First-principles data

formula & symmetry & system & theory & remark & result \\
\hline
ordered CuAl0.5In0.5Br4 & C2 & (1+1) SL & PET-OMAD-S (machine-learned potential) & - & modulus of rigidity (Hill average) 5.64 GPa; E$_{Hill}$ 13.48 GPa; Poisson's ratio from the Hill-averaged bulk and shear moduli 0.195; longitudinal sound speed in the polycrystalline material 1.880 km/s; polycrystalline transverse sound velocity 1.157 km/s; elastic Debye temperature θ$_D$ 122.6 K \\
MgZn3Hg2Te2Se4 & Cm & - & PET-OMAD-S (machine-learned potential) & - & modulus of rigidity (Hill average) 16.92 GPa; E$_{Hill}$ 45.60 GPa; highest zone-center phonon frequency of the computed cell 305.1 1/cm; Poisson's ratio from the Hill-averaged bulk and shear moduli 0.347; longitudinal sound speed in the polycrystalline material 3.433 km/s; polycrystalline transverse sound velocity 1.660 km/s \\
ordered Ba0.5Sr0.5Se0.25S0.25Te0.5 & Pm & (2+2) SL & PET-OMat-S (machine-learned potential) & - & modulus of rigidity (Hill average) 20.64 GPa; E$_{Hill}$ 51.50 GPa; Poisson's ratio from the Hill-averaged bulk and shear moduli 0.248; longitudinal sound speed in the polycrystalline material 3.667 km/s; polycrystalline transverse sound velocity 2.124 km/s; elastic Debye temperature θ$_D$ 210.6 K \\
InCuSeS & P-4 & 2 + 2 superlattice & SevenNet-0 (machine-learned potential) & - & modulus of rigidity (Hill average) 16.45 GPa; E$_{Hill}$ 44.71 GPa; Poisson's ratio from the Hill-averaged bulk and shear moduli 0.359; longitudinal sound speed in the polycrystalline material 3.823 km/s; polycrystalline transverse sound velocity 1.792 km/s; elastic Debye temperature θ$_D$ 209.8 K \\
Hf3Zr3N2 & R32 & 1 + 1 superlattice & SevenNet-l3i5 (machine-learned potential) & - & modulus of rigidity (Hill average) 48.97 GPa; E$_{Hill}$ 130.9 GPa; highest zone-center phonon frequency of the computed cell 414.7 1/cm; Poisson's ratio from the Hill-averaged bulk and shear moduli 0.337; longitudinal sound speed in the polycrystalline material 4.539 km/s; polycrystalline transverse sound velocity 2.251 km/s \\
AgInSe2 & R-3m & - & PET-OMat-S (machine-learned potential) & - & modulus of rigidity (Hill average) 16.80 GPa; E$_{Hill}$ 46.13 GPa; elastic stiffness coefficient c$_{11}$ 97.31 GPa; elastic stiffness coefficient c$_{12}$ 43.94 GPa; elastic stiffness coefficient c$_{13}$ 44.43 GPa; elastic stiffness coefficient c$_{33}$ 84.07 GPa \\
Hf-Ti-In compound Hf$_2$Ti$_2$In & Pmmn & 2 + 2 superlattice & PET-OMat-S (machine-learned potential) & - & modulus of rigidity (Hill average) 35.67 GPa; E$_{Hill}$ 95.39 GPa; Poisson's ratio from the Hill-averaged bulk and shear moduli 0.337; longitudinal sound speed in the polycrystalline material 3.948 km/s; polycrystalline transverse sound velocity 1.957 km/s; elastic Debye temperature θ$_D$ 240.0 K \\
SnGeO$_4$ & P-42$_1$m & 2 + 2 superlattice & r²SCAN & - & modulus of rigidity (Hill average) 119.3 GPa; E$_{Hill}$ 304.4 GPa; Poisson's ratio from the Hill-averaged bulk and shear moduli 0.275; longitudinal sound speed in the polycrystalline material 7.634 km/s; polycrystalline transverse sound velocity 4.251 km/s; elastic Debye temperature θ$_D$ 639.6 K \\
PbSnCo$_2$Mn$_2$Zr$_2$ & P-4m2 & 1 + 1 superlattice & PET-OMat-S (machine-learned potential) & not the ground state & modulus of rigidity (Hill average) 74.49 GPa; E$_{Hill}$ 189.7 GPa; Poisson's ratio from the Hill-averaged bulk and shear moduli 0.273; longitudinal sound speed in the polycrystalline material 4.962 km/s; polycrystalline transverse sound velocity 2.771 km/s; elastic Debye temperature θ$_D$ 366.4 K \\
Hg$_2$SeS & P-4m2 & 1 + 1 superlattice & r²SCAN & - & modulus of rigidity (Hill average) 12.93 GPa; E$_{Hill}$ 35.89 GPa; Poisson's ratio from the Hill-averaged bulk and shear moduli 0.388; longitudinal sound speed in the polycrystalline material 3.046 km/s; polycrystalline transverse sound velocity 1.302 km/s; elastic Debye temperature θ$_D$ 144.5 K \\
BaSrZr2As4 & P-6m2 & 1 + 1 superlattice & SevenNet-0 (machine-learned potential) & - & modulus of rigidity (Hill average) 23.48 GPa; E$_{Hill}$ 61.95 GPa; highest zone-center phonon frequency of the computed cell 195.5 1/cm; Poisson's ratio from the Hill-averaged bulk and shear moduli 0.319; longitudinal sound speed in the polycrystalline material 3.990 km/s; polycrystalline transverse sound velocity 2.056 km/s \\
lithium copper aluminum selenide LiCuAl$_2$Se$_4$ & I-4 & - & PET-OMat-S (machine-learned potential) & - & modulus of rigidity (Hill average) 23.41 GPa; E$_{Hill}$ 60.78 GPa; elastic stiffness coefficient c$_{11}$ 70.15 GPa; elastic stiffness coefficient c$_{12}$ 37.77 GPa; elastic stiffness coefficient c$_{13}$ 41.35 GPa; elastic stiffness coefficient c$_{33}$ 70.62 GPa \\